Calculated properties

[DFT-LDA] WNbB2 in Amm2, No. 38: density of states N(E) averaged over approximately E_F ± 0.2 eV = 0.363 states/eV per atom, ⟨v_F⟩ = 6.001 10⁵ m/s
[MS1] Pt2Te2SeS in Pm, No. 6: density of states N(E) averaged over approximately E_F ± 0.2 eV = 0.253 states/eV per atom
[HSE12s+SOC] RhZn7 in Fm-3m, No. 225 (remark: doubtful): density of states N(E) averaged over approximately E_F ± 0.2 eV = 0.292 states/eV per atom
[SCAN] Nb2Ta in Cmmm, No. 65: density of states N(E) averaged over approximately E_F ± 0.2 eV = 1.430 states/eV per atom
[OFR2] L12 Pt3Mn in Pm-3m, No. 221, +2% biaxial strain in the (111) plane, other dimensions held: density of states N(E) averaged over approximately E_F ± 0.2 eV = 0.809 states/eV per atom, ⟨v_F⟩ = 4.146 10⁵ m/s, spin polarization near E_F = 17.90 %, maximum spin magnetic moment on a single atom = 3.924 μ_B, strain energy = 17.95 meV/atom, average in-plane stress (σ_xx + σ_yy)/2 (tensile > 0) = 9.767 GPa; vs observed: unstrained Pt3Mn (Pm-3m): ordered moment 3.72 μB (for Mn, Mn site, incompletely ordered alloy, polarized neutron diffraction)
[N12] tetragonal YC2 in I4/mmm, -1% uniaxial strain along [110]: density of states N(E) averaged over approximately E_F ± 0.2 eV = 0.256 states/eV per atom, ⟨v_F⟩ = 9.234 10⁵ m/s, strain energy = 1.233 meV/atom, σ_uniaxial (tensile > 0) = -2.155 GPa
[r2SCAN meta-GGA] InSc2N in P63/mmc, No. 194: density of states N(E) averaged over approximately E_F ± 0.2 eV = 0.512 states/eV per atom
[MGGAC] Co3Si in Pm-3m, No. 221, +1.5% biaxial strain in the (111) plane, other dimensions held: density of states N(E) averaged over approximately E_F ± 0.2 eV = 0.695 states/eV per atom, ⟨v_F⟩ = 2.997 10⁵ m/s, spin polarization near E_F = -17.20 %, maximum spin magnetic moment on a single atom = 1.453 μ_B
[r2SCAN+rVV10] CuCaSr2 in P4mm, No. 99 (remark: doubtful): density of states N(E) averaged over approximately E_F ± 0.2 eV = 0.912 states/eV per atom, ⟨v_F⟩ = 3.335 10⁵ m/s
[HSE06 hybrid DFT] In2NaRbSi2 in P4mm, No. 99: density of states N(E) averaged over approximately E_F ± 0.2 eV = 0.125 states/eV per atom
[DFT (PBEsol)] Ru2MoMn3 in P4/mmm, No. 123 (remark: doubtful): density of states N(E) averaged over approximately E_F ± 0.2 eV = 0.943 states/eV per atom, spin polarization near E_F = 65.52 %, polycrystalline shear modulus in the Voigt-Reuss-Hill approximation = 89.49 GPa, VRH-averaged elastic modulus E = 238.4 GPa, second-order elastic constant C11 = 310.5 GPa, second-order elastic constant C12 = 205.4 GPa
[SCAN] Sn3SiGe4 in Cm, No. 8, at 2 GPa: density of states N(E) averaged over approximately E_F ± 0.2 eV = 0.084 states/eV per atom